Relaxed structures from a DFT study of interstitial Si near the interface of SiO2 on Si3N4

They can include metastable forms and reference structures, such as a clean host or a free molecule. Learned potentials proposed many of the starting structures, and made any amorphous part.

A periodic cell (H11N81O75Si98, charge -1, net moment 1 μB), relaxed in HSE06:
265
Lattice="11.3 0 0 0 11.3 0 0.0291 0.0511 25.4063" pbc="T T T"
O 6.29 10.1 0.109
Si 6.851 8.578 0.224
N 1.775 6.429 0.342
Si 3.208 9.687 0.294
O 9.052 5.83 0.351
N 10.706 7.841 0.442
O 10.48 10.553 0.373
Si 9.651 2.215 0.729
O 4.991 5.875 0.791
N 4.188 8.322 0.786
O 11.105 2.919 0.934
N 1.677 9.226 0.886
Si 1.169 1.992 1.095
Si 6.134 4.767 1.104
N 3.783 11.101 1.067
N 8.321 3.07 1.31
Si 5.518 10.879 1.266
Si 3.487 3.814 1.365
Si 10.016 6.581 1.421
N 6.291 1.002 1.611
O 2.565 2.523 1.707
N 5.103 3.48 1.729
N 6.628 7.917 1.802
N 9.282 0.851 1.871
Si 10.635 11.103 1.932
N 11.215 5.493 2.02
Si 1.535 6.116 1.982
Si 7.788 1.571 2.097
N 0.681 0.867 2.248
N 2.73 4.967 2.349
N 7.127 5.263 2.436
Si 5.036 8.373 2.356
Si 1.329 9.156 2.602
Si 5.533 2.119 2.725
Si 8.049 3.872 2.82
N 5.216 10.011 2.768
N 9.164 7.106 2.887
N 11.007 9.737 2.884
Si 3.771 10.977 2.876
Si 7.411 6.912 2.96
H 10.293 9.02 2.956
N 1.522 7.508 3.09
N 7.086 2.519 3.419
Si 10.998 4.628 3.494
H 3.679 6.811 3.482
N 2.396 10.166 3.524
N 4.34 1.198 3.605
N 4.419 7.467 3.679
N 0.896 3.438 3.757
N 9.497 3.865 3.757
Si 0.724 1.712 3.856
Si 2.418 4.252 3.875
H 9.761 1.944 4.173
N 10.482 1.315 4.488
Si 9.691 6.758 4.54
N 11.191 6.02 4.649
N 6.848 7.424 4.557
N 2.47 5.614 4.829
Si 1.42 6.88 4.758
N 1.993 1.155 4.879
N 3.555 3.5 4.853
Si 3.567 1.854 5.053
N 8.462 5.609 5.108
Si 1.912 10.742 5.113
Si 5.268 7.222 5.158
H 7.462 2.444 5.264
Si 9.033 4.066 5.473
N 0.35 10.49 5.715
N 9.289 7.851 5.83
Si 10.303 0.386 5.855
Si 7.811 6.911 5.909
N 8.123 2.726 5.991
N 4.935 5.7 5.985
Si 3.433 4.846 6.064
N 1.889 7.756 6.192
N 3.105 10.199 6.247
H 10.845 5.068 6.385
H 5.607 10.718 6.373
N 8.957 10.748 6.357
N 5.102 8.319 6.543
N 4.218 1.575 6.628
N 10.174 4.361 6.657
Si 3.391 8.573 6.777
Si 9.33 9.142 6.915
Si 4.348 11.188 6.941
N 10.752 0.9 7.403
N 2.245 5.252 7.394
Si 5.843 5.319 7.403
N 7.047 6.63 7.386
Si 0.393 10.715 7.418
Si 7.519 2.53 7.599
N 6.167 3.623 7.648
Si 1.842 6.867 7.737
Si 6.38 8.202 7.85
N 7.766 9.219 7.818
N 6.876 0.908 7.935
Si 4.596 2.794 7.917
Si 8.081 10.961 7.886
N 10.792 9.358 7.975
N 1.644 0.285 8.207
Si 10.247 3.853 8.247
N 0.553 3.207 8.28
N 3.181 7.782 8.315
Si 0.524 1.556 8.525
N 8.983 2.746 8.558
Si 1.904 4.137 8.616
N 4.28 10.903 8.662
N 4.954 5.622 8.823
N 3.188 3.136 8.869
N 0.601 7.067 8.953
Si 5.687 0.515 9.2
Si 0.268 8.707 9.333
Si 4.328 7.091 9.397
Si 2.686 11.007 9.413
N 8.93 11.267 9.371
N 10.161 4.993 9.529
N 5.661 8.218 9.458
N 5.121 2.019 9.589
H 5.316 5.065 9.587
Si 9.44 1.591 9.769
N 1.718 9.643 9.929
N 1.61 4.896 10.138
H 9.344 4.89 10.111
N 11.163 1.424 10.175
Si 0.186 5.848 10.155
Si 3.631 2.378 10.341
N 6.431 10.8 10.338
N 2.607 0.977 10.652
Si 7.993 0.077 10.801
Si 5.905 9.241 10.817
N 10.885 8.828 10.911
N 8.266 1.792 11.001
N 3.806 6.55 10.955
H 8.743 7.221 10.98
Si 2.854 5.102 11.251
Si 1.013 1.016 11.416
Si 1.131 9.362 11.511
N 3.619 3.584 11.627
Si 9.913 7.682 11.736
N 11.086 6.38 11.78
O 7.103 8.951 11.929
N 4.498 9.131 11.863
Si 3.717 7.645 12.254
N 2.01 8.14 12.436
N 0.866 10.826 12.357
N 8.558 11.142 12.446
Si 8.583 1.66 12.676
O 1.081 2.046 12.708
O 2.148 5.554 12.654
O 5.657 4.678 12.875
Si 1.069 6.729 12.854
Si 7.381 10.125 13.068
N 5.923 11.1 13.093
N 9.752 2.663 13.187
Si 4.385 3.67 13.182
N 9.535 8.284 13.307
Si 4.562 10.133 13.27
O 3.23 10.992 13.444
H 10.067 9.124 13.508
O 7.359 1.97 13.718
Si 11.238 2.691 13.674
N 4.607 7 13.68
O 4.801 2.222 13.759
Si 5.987 5.941 13.838
O 7.391 6.802 13.853
Si 1.682 10.818 13.855
Si 6.013 1.201 14.052
O 0.698 3.938 14.357
O 3.443 4.318 14.389
O 0.692 6.935 14.431
Si 8.338 7.99 14.498
N 7.499 9.496 14.683
O 1.245 9.526 14.774
N 4.763 9.451 14.86
Si 2.094 3.95 15.203
O 6.154 5.136 15.25
Si 4.412 7.834 15.172
O 11.193 1.605 15.343
Si 1.381 8.036 15.404
O 6.051 0.501 15.544
Si 1.548 1.048 15.512
O 2.404 2.411 15.61
Si 6.149 10.146 15.608
O 2.908 7.642 15.692
O 9.017 7.677 15.949
O 5.439 7.297 16.326
O 1.641 4.808 16.534
Si 6.193 5.897 16.659
Si 10.5 1.799 16.886
O 10.327 5.629 16.89
O 0.724 8.033 16.883
O 8.908 1.685 17.01
Si 9.148 6.68 17.22
O 6.093 9.797 17.2
O 7.665 6.035 17.311
O 11.023 3.212 17.379
Si 0.257 4.728 17.42
Si 1.486 0.37 17.669
O 5.365 5.009 17.685
O 11.173 0.64 17.798
O 1.939 10.157 17.973
Si 1.105 8.808 18.253
O 6.956 0.549 18.444
Si 8.016 1.725 18.379
O 4.644 2.713 18.37
O 7.241 3.144 18.438
Si 5.865 10.685 18.527
O 4.429 0.101 18.648
O 2.27 1.429 18.606
Si 5.783 3.817 18.668
O 9.474 7.298 18.702
O 11.005 9.344 18.835
O 0.502 5.082 18.97
Si 3.814 1.526 19.065
O 1.958 7.892 19.259
O 9.001 1.449 19.627
Si 9.826 8.592 19.622
O 8.466 9.426 19.761
O 5.986 9.821 19.896
O 5.805 4.502 20.126
O 3.85 6.358 20.299
Si 0.713 4.797 20.547
O 3.861 1.903 20.633
Si 2.496 7.191 20.615
O 1.828 3.628 20.662
Si 7.297 9.75 20.841
Si 8.95 0.878 21.148
Si 4.894 5.408 21.107
O 1.339 6.176 21.144
O 10.42 8.533 21.146
O 10.626 4.361 21.295
O 7.634 11.241 21.43
Si 3.107 3.054 21.479
O 10.204 11.206 21.466
O 2.859 8.3 21.744
O 4.046 4.296 21.927
O 8.971 2.25 22.006
O 5.834 6.327 22.018
O 7.169 8.609 21.978
Si 10.775 9.828 22.106
O 1.073 10.101 22.243
Si 10.01 3.404 22.487
O 2.603 2.316 22.794
Si 6.797 7.294 22.885
Si 2.147 9.111 22.948
O 11.259 2.576 23.062
O 8.113 6.437 23.296
O 10.119 9.486 23.528
Si 1.4 2.844 23.71
O 9.263 4.218 23.666
O 1.461 4.519 23.749
O 1.224 8.095 23.802
O 3.658 6.464 24.003
O 3.162 9.776 24.035
Si 8.338 5.298 24.449
N 6.091 7.72 24.377
Si 2.517 5.436 24.601
H 9.541 1.765 24.771
O 1.53 1.814 24.946
O 6.923 4.731 25.035
Si 4.687 7.104 25.13
Si 9.944 9.245 25.117
O 3.338 4.185 25.214
O 8.423 8.836 25.32
Si 1.06 7.954 25.401

A periodic cell (H11N81O75Si97), relaxed in r2SCAN:
264
Lattice="11.3 0 0 0 11.3 0 0.0291 0.0511 25.4063" pbc="T T T"
O 6.315 10.152 0.113
Si 6.885 8.631 0.222
N 1.809 6.48 0.323
Si 3.225 9.737 0.274
O 10.513 10.603 0.339
O 9.004 5.915 0.377
N 10.73 7.882 0.421
Si 9.654 2.261 0.679
O 4.992 5.948 0.797
N 4.203 8.38 0.793
O 11.11 2.954 0.912
N 1.687 9.279 0.856
Si 1.178 2.023 1.053
Si 6.125 4.829 1.091
N 3.787 11.158 1.056
N 8.325 3.113 1.272
Si 3.491 3.844 1.318
Si 5.523 10.931 1.252
Si 10.024 6.636 1.406
N 6.282 1.059 1.59
O 2.574 2.554 1.68
N 5.1 3.535 1.723
N 9.284 0.889 1.846
N 6.647 7.982 1.817
Si 1.548 6.152 1.948
Si 10.636 11.141 1.896
N 11.225 5.528 1.986
Si 7.79 1.613 2.059
N 0.69 0.902 2.223
N 2.735 4.984 2.325
N 7.123 5.304 2.433
Si 5.048 8.435 2.353
Si 1.327 9.207 2.56
Si 5.536 2.174 2.705
Si 8.057 3.912 2.78
N 5.221 10.077 2.773
Si 7.416 6.95 2.949
N 9.172 7.128 2.903
H 10.297 9.063 2.944
N 11.007 9.785 2.868
Si 3.771 11.037 2.857
N 1.503 7.56 3.062
N 7.093 2.565 3.392
Si 11.003 4.639 3.437
H 3.657 6.905 3.475
N 2.404 10.201 3.502
N 4.323 1.281 3.607
N 0.899 3.448 3.736
N 9.512 3.874 3.711
N 4.43 7.519 3.685
Si 0.726 1.719 3.832
Si 2.405 4.264 3.838
H 9.725 1.807 4.098
N 10.5 1.296 4.487
Si 9.686 6.741 4.544
N 11.188 6.016 4.63
N 6.86 7.403 4.585
N 2.436 5.686 4.726
Si 1.368 6.94 4.714
N 1.983 1.163 4.895
N 3.469 3.549 4.974
Si 3.547 1.885 5.074
H 7.465 2.463 5.145
N 8.476 5.571 5.138
Si 1.921 10.735 5.094
Si 5.271 7.254 5.157
Si 9.07 4.027 5.429
N 0.383 10.44 5.732
Si 10.343 0.329 5.83
N 8.108 2.707 5.912
Si 7.819 6.868 5.933
N 9.307 7.797 5.869
Si 3.331 5.009 5.952
N 4.874 5.72 6.023
N 1.88 7.708 6.209
H 5.589 10.724 6.232
H 10.949 4.932 6.318
N 3.08 10.164 6.253
N 8.988 10.688 6.306
N 4.206 1.548 6.644
N 10.254 4.25 6.602
N 5.101 8.325 6.557
Si 3.38 8.536 6.797
Si 9.362 9.092 6.933
Si 4.353 11.139 6.886
N 10.789 0.864 7.374
N 2.307 5.159 7.377
Si 5.809 5.306 7.419
N 7.027 6.583 7.407
Si 0.426 10.671 7.446
Si 7.475 2.507 7.481
N 6.074 3.577 7.548
Si 1.852 6.796 7.742
N 6.843 0.866 7.835
N 7.751 9.182 7.786
Si 8.047 10.917 7.761
Si 6.364 8.17 7.87
Si 4.703 2.578 8.015
N 10.824 9.313 8.003
Si 10.28 3.812 8.216
N 1.636 0.239 8.347
N 0.603 3.155 8.31
N 3.203 7.685 8.31
Si 0.505 1.507 8.537
N 8.9 2.784 8.473
Si 1.985 4.049 8.642
N 4.306 10.84 8.604
N 3.289 3.042 8.888
N 4.933 5.547 8.86
N 0.62 6.976 8.953
Si 5.721 0.396 9.161
N 8.882 11.256 9.238
Si 0.316 8.626 9.354
Si 4.319 7.027 9.451
N 5.639 8.159 9.479
Si 2.744 10.883 9.464
Si 9.276 1.603 9.641
N 5.265 1.937 9.594
N 10.24 4.876 9.552
H 5.344 5.007 9.616
H 9.325 5.096 9.919
N 1.806 9.494 9.956
N 10.973 1.449 10.092
N 1.716 4.835 10.153
Si 0.258 5.759 10.195
N 6.441 10.675 10.285
Si 3.8 2.329 10.394
Si 7.993 11.235 10.69
N 2.989 0.812 10.776
N 10.902 8.746 10.918
Si 5.862 9.165 10.854
N 8.198 1.678 10.964
N 3.847 6.534 11.039
H 8.802 7.117 11.011
Si 2.927 5.05 11.331
Si 1.125 9.273 11.558
Si 0.038 1 11.655
N 3.702 3.5 11.686
N 11.161 6.286 11.808
Si 9.962 7.585 11.792
O 7.048 8.817 11.944
N 4.453 9.2 11.916
N 0.906 10.885 12.099
Si 2.324 0.492 12.326
Si 3.697 7.677 12.336
N 8.621 10.916 12.28
N 1.994 8.062 12.478
Si 8.683 1.353 12.554
N 10.287 1.847 12.696
O 2.215 5.423 12.747
O 1.37 1.799 12.785
Si 1.113 6.611 12.967
Si 7.429 9.993 13.049
O 5.496 4.752 13.066
N 6.068 11.117 13.063
Si 4.381 3.579 13.323
N 9.578 8.183 13.332
Si 4.618 10.261 13.314
O 3.346 11.282 13.421
O 5.142 2.227 13.723
O 7.752 1.848 13.774
N 4.536 7.098 13.791
H 10.384 8.738 13.778
Si 0.057 2.143 13.95
O 7.346 6.807 13.925
Si 5.896 6.035 13.987
Si 6.295 1.182 14.067
O 0.7 3.497 14.485
O 0.726 6.731 14.525
Si 8.384 7.962 14.515
O 3.324 3.745 14.593
O 0.422 9.353 14.554
N 7.533 9.47 14.678
N 4.804 9.608 14.895
O 10.659 1.372 15.172
Si 4.269 8.025 15.24
Si 1.084 8.17 15.325
O 6.064 5.283 15.417
Si 2.004 3.403 15.495
O 2.72 8.064 15.533
O 6.273 0.535 15.558
Si 6.245 10.179 15.658
O 2.045 1.821 16.048
O 9.086 7.771 15.956
O 5.231 7.436 16.445
Si 10.322 1.73 16.724
O 1.557 4.463 16.658
Si 6.124 6.107 16.802
O 10.3 5.74 16.892
O 0.716 8.118 16.933
O 10.568 3.273 17.038
O 8.782 1.438 17.068
Si 9.18 6.84 17.267
O 6.18 9.896 17.26
Si 1.647 0.821 17.352
Si 0.065 4.626 17.368
O 7.621 6.337 17.397
O 1.961 10.51 17.412
O 0.057 0.88 17.597
O 5.396 5.143 17.834
Si 1.218 9.171 18.05
O 4.793 2.736 18.343
Si 8.013 1.758 18.458
O 7.344 3.247 18.47
O 2.373 1.594 18.567
Si 5.873 10.734 18.621
O 6.864 0.683 18.669
Si 5.866 3.89 18.723
O 9.619 7.522 18.684
O 4.413 0.111 18.757
O 11.153 9.667 18.79
O 0.264 4.843 18.938
Si 3.896 1.612 19.078
O 2.169 8.364 19.132
Si 9.998 8.841 19.559
O 9.065 1.511 19.658
O 8.598 9.619 19.773
O 6.068 9.821 19.949
O 5.819 4.543 20.203
O 3.883 6.512 20.18
Si 2.535 7.415 20.407
Si 0.677 4.905 20.486
O 3.911 2.087 20.621
O 1.817 3.772 20.685
O 1.311 6.384 20.767
Si 7.408 9.839 20.863
Si 4.882 5.561 21.06
O 10.59 8.715 21.081
Si 8.993 0.99 21.195
O 10.653 4.553 21.393
Si 3.121 3.215 21.463
O 7.691 11.331 21.487
O 10.271 0.065 21.557
O 2.866 8.377 21.688
O 3.992 4.508 21.924
O 8.974 2.392 22.013
O 5.822 6.497 21.969
O 7.31 8.691 22.007
Si 10.857 9.963 22.114
O 1.145 10.245 22.324
Si 10.037 3.519 22.507
O 2.653 2.433 22.776
Si 6.836 7.379 22.862
Si 2.196 9.167 22.919
O 11.278 2.641 23.04
O 8.116 6.463 23.279
O 10.155 9.514 23.498
Si 1.421 2.914 23.672
O 1.466 4.6 23.73
O 9.313 4.273 23.752
O 1.266 8.133 23.766
O 3.69 6.54 23.984
O 3.229 9.793 24.025
N 6.128 7.779 24.377
Si 8.334 5.353 24.454
Si 2.548 5.5 24.559
H 9.549 1.786 24.731
O 1.551 1.867 24.907
O 6.911 4.782 25.029
Si 4.711 7.174 25.114
Si 9.975 9.291 25.08
O 3.369 4.24 25.174
O 8.456 8.896 25.332
Si 1.082 7.997 25.361
